First-principles data

When Cu6FeGeS8 (space group F-43m) (at 10 GPa) is calculated with GGA-PBEsol, the lattice constant a is 10.04 Å, the density ρ is 5.030 g/cc, the average nearest-neighbor distance ⟨d<sub>NN</sub>⟩ is 2.154 Å, the shortest S–neighbor distance in the first coordination shell is 2.085 Å, the longest S–neighbour distance in the first coordination sphere is 2.205 Å and the volumetric strain is -9.017 %.

We ran GGA-PBE on monoclinic InAl<sub>3</sub>N<sub>4</sub> (space group Pm) (+1.5% equibiaxial strain in (001)) and found that its lattice constant a is 5.312 Å, its unit-cell edge length b is 3.269 Å, its cell parameter along the c axis is 5.577 Å, its density ρ is 4.318 g/cc, its average nearest-neighbor distance ⟨d<sub>NN</sub>⟩ is 1.939 Å and its shortest Al–neighbor distance in the first coordination shell is 1.858 Å.